Computed values

According to optB88-vdW, Hf2Sn intermetallic [I4/mmm] (remark: without LO-TO splitting) has a highest optical phonon frequency at Γ of 146 cm⁻¹.
At the DFT (PBEsol) level, Nb3Co2Cu [P-3m1] (+1% uniaxial strain along [11-20]) (remark: without LO-TO splitting) shows a highest optical phonon frequency at Γ of 261 cm⁻¹.